transition-state theory on r2SCAN+rVV10 run on amorphous Si3N4 with 4.3 F and 4.3 NH per nm², reaction MoF6 → MoF5* + F* (opening one of the surface's Si-N bonds), 1.16 nm² cell, gas at 10 Pa (remark: this method missed its lab check on sticking probabilities; a higher saddle may lie on the way; its edge-sharing tetrahedra may be unusually reactive; no saddle was found; one patch of a glass that a learned potential made; the slab has a lower form) finished: log₁₀ of the forward reaction rate per surface site (s⁻¹) at 250 °C, back reaction ignored = 4.2